First-principles data

Crystal, System, Theory, Remark, Result
a-Hf0.5Si0.5O1.45N0.36 deposited on silicon, -, r²SCAN with hybrid band edges, a learned potential made the glass; this method failed its lab check, E_c(Hf0.5Si0.5O1.45N0.36) - E_c(Si) 1.778 eV; E_v(Si) - E_v(Hf0.5Si0.5O1.45N0.36) 2.904 eV
orthorhombic molybdenum diphosphide (010) deposited on cubic sodium fluoride (100), -, r²SCAN+rVV10, -, minimum distance across the interface d_min 3.07 Å; interfacial dipole shift 0.40 eV
trimanganese silicide/a-HfO2 stack, -, r2SCAN, a learned potential made the glass, vacuum work function of the electrode cleaved from the insulator 4.280 eV; work of adhesion W_ad for rigid separation 1.929 J/m^2
Sn substituting for Si at the C54-TiSi2(311)/Si(111) interface, 1.3×10¹⁴ per cm², HSE06, an idealized interface; the same calculation in r2SCAN failed its lab check, change in n-type Schottky barrier height (doped − undoped) -0.04 eV
Pb(111) on Ta-ended TaN(10−12) (tungsten carbide structure), -, r²SCAN+rVV10, -, work of separation W_sep 2.28 J/m^2; work of adhesion W_ad (at most 2γ_metal) 0.93 J/m^2; Young contact angle θ_Y 0 degrees; equilibrium interface separation d_eq 2.21 Å
largely disordered BaNi on amorphous ZrO2, -, r2SCAN, a learned potential made the glass, vacuum work function of the electrode cleaved from the insulator 2.478 eV; work of adhesion W_ad for rigid separation 3.081 J/m^2
hexagonal carbon (0001) deposited on hexagonal barium nickelate (10-10), -, r²SCAN+rVV10 with HSE06 band edges, this method failed a lab check: a barrier's change between two metals on one substrate, Schottky barrier Φ_n 1.75 eV; Schottky barrier Φ_p 1.45 eV
tetragonal zinc silicon arsenide (110) deposited on cubic RbHgF3 (110), -, r²SCAN+rVV10 with HSE06 band edges, -, E_v(ZnSiAs2) - E_v(RbHgF3) 2.05 eV; E_c(ZnSiAs2) - E_c(RbHgF3) 1.52 eV
sulfur replacing silicon at the interface between NiSi(001) and Si(001), 1.12×10¹⁴ per cm², HSE06, a nearly equal site gives another shift; an idealized interface; the same calculation in r2SCAN failed its lab check, change in n-type Schottky barrier height (doped − undoped) -0.32 eV
cubic hafnium oxide (111) deposited on cubic lead sulfide (100), -, r²SCAN+rVV10 with HSE06 band edges, -, E_v(HfO2) - E_v(PbS) -2.78 eV
HfSeS/WTeSe bilayer, -, r²SCAN+rVV10 with HSE06 band edges, -, E_c(HfSeS) - E_c(WTeSe) -0.794 eV
a-Ge0.7Al0.3O1.85 deposited on gallium nitride, -, dielectric-dependent PBE0, a learned potential made the glass, theoretical electronic band gap of the insulating layer 6.758 eV
tetragonal PZT 50/50 (110) [perovskite (100)] deposited on cubic gallium arsenide (100), -, r²SCAN+rVV10 with HSE06 band edges, -, E_v(Pb2ZrTiO6) - E_v(GaAs) -1.86 eV
tetragonal yttrium phosphate (100) deposited on cubic HfPdSn (110), -, r²SCAN+rVV10, -, work of separation W_sep 1.83 J/m^2; minimum distance across the interface d_min 2.06 Å; interfacial dipole shift -0.53 eV
Pnma PtGe(001) on Pcca BiGaO3(001), -, r²SCAN+rVV10, -, minimum distance across the interface d_min 1.81 Å; interfacial dipole shift 0.30 eV
α-CdP2 (010) deposited on tetragonal Zr3GeO8 (001), -, r²SCAN+rVV10 with HSE06 band edges, -, E_v(CdP2) - E_v(Zr3GeO8) 4.38 eV; E_c(CdP2) - E_c(Zr3GeO8) 0.79 eV
cubic gallium antimonide (110) deposited on chalcopyrite copper indium telluride (110), -, r²SCAN+rVV10 with HSE06 band edges, this method missed its lab check, E_c(GaSb) - E_c(CuInTe2) 0.14 eV
cubic lanthanum hexaboride (111) deposited on cubic HfRu (111), -, r²SCAN+rVV10, -, work of separation W_sep 2.99 J/m^2; minimum distance across the interface d_min 2.11 Å; work function difference (LaB6 minus HfRu) -0.42 eV
germanium/AlAsP (18.75% P) grown on GaAs(110), -, HSE06 + SOC, this method failed a lab check: barrier for electrons, E_c(AlAs0.8125P0.1875) - E_c(Ge) -0.063 eV
In0.25Al0.75As0.25P0.75/ZnSe on GaAs(110), -, HSE06 + SOC, this method failed a lab check: barrier for electrons, E_c(ZnSe) - E_c(In0.25Al0.75As0.25P0.75) -0.069 eV
interface between dimolybdenum carbide and zinc selenide (110), -, r²SCAN with HSE06 band edges, this method failed a lab check: a barrier's change between two contacts on one III–V crystal; this method failed a lab check: a barrier's change between two nitrides or other such compounds on Si or Ge, Schottky barrier Φ_n 0.47 eV; Schottky barrier Φ_p 1.82 eV
I4/mcm Zr2Ni(110) on Fm-3m Ac(111), -, r²SCAN+rVV10, -, work of separation W_sep 2.26 J/m^2; minimum distance across the interface d_min 2.77 Å; work function difference (Zr2Ni minus Ac) 0.45 eV
"tetragonal InGaAs2 (112) [zincblende (110)] deposited on tetragonal cadmium tin phosphide (110), lattice match 2", -, r²SCAN+rVV10 with dielectric-dependent hybrid r²SCAN band edges, not checked against measurements, E_v(InGaAs2) - E_v(CdSnP2) 0.42 eV; E_c(InGaAs2) - E_c(CdSnP2) -0.28 eV
a-Hf0.6Al0.4O1.8 deposited on gallium nitride, -, r²SCAN with hybrid band edges, a learned potential made the glass, E_v(GaN) - E_v(Hf0.6Al0.4O1.8) 1.15 eV
a-Ga0.8Zn0.2O1.4 deposited on gallium nitride, -, r2SCAN, a learned potential made the glass, dielectric film density 4.822 g/cm^3; relative permittivity of the insulating film at optical frequencies 3.354
cubic lanthanum monotelluride (100) deposited on cubic scandium nitride (100), -, r²SCAN+rVV10 with HSE06 band edges, this method failed a lab check: a barrier's change between two metals on one substrate, Schottky barrier Φ_n -0.17 eV; Schottky barrier Φ_p 1.09 eV
mercury in aluminum at 500 K, -, r2SCAN, -, free energy of grain boundary segregation -0.433 eV; E_seg at the most stable site -0.595 eV; volume increase per atom of solute in solid solution 7.313 Å³
body-centered tetragonal indium (001) deposited on eulytite-type bismuth germanate (100), -, r²SCAN+rVV10 with HSE06 band edges, this method failed a lab check: a barrier's change between two metals on one substrate, Schottky barrier Φ_p 3.07 eV
scandium trialuminide (111)/FeB-type zirconium monosilicide (210) interface, -, r²SCAN+rVV10, -, work of separation W_sep 2.51 J/m^2; work of adhesion W_ad (at most 2γ_metal) 2.51 J/m^2; Young contact angle θ_Y 47 degrees; equilibrium interface separation d_eq 2.02 Å
GaN/In0.125Al0.6875Ga0.1875N on GaN(0001), -, HSE06 + SOC, -, theoretical band gap E_g of GaN 3.223 eV
cubic strontium titanate (100) deposited on orthorhombic strontium bismuth tantalate (100), -, r²SCAN+rVV10 with HSE06 band edges, -, E_v(SrTiO3) - E_v(SrBi2Ta2O9) 0.12 eV; E_c(SrTiO3) - E_c(SrBi2Ta2O9) -0.28 eV
Pt3Sn (111)/B-type pentoxide-type niobium pentoxide (110) interface, -, r²SCAN+rVV10, this method failed a lab check: a work of adhesion's change between two substrates, work of separation W_sep 0.94 J/m^2; work of adhesion W_ad (at most 2γ_metal) 0.94 J/m^2; Young contact angle θ_Y 117 degrees